Computed values

Calculations on Sr2CaGeH2 (space group Cmcm) with r²SCANh yield an E_f of -0.64 eV per atom.